Computed values

* RuPt (I41/amd): r²SCAN electron-phonon resistivity at 300 K 10.9 micro-ohm cm
* La₂Pd₂Sn (Immm): GGA-PBEsol electron-phonon resistivity at 300 K 39.4 micro-ohm cm